{"compound": "P4/mbm Nb3Si2(110) on Pm-3m Ca3BiN(110)", "method": "r²SCAN+rVV10 with HSE06 band edges", "remark": "this method failed a lab check: a barrier's change between two metals on one substrate", "electron barrier [eV]": 0.58}
{"compound": "TiB on Si(111)", "method": "r²SCAN", "interface energy [J/m²]": 1.11}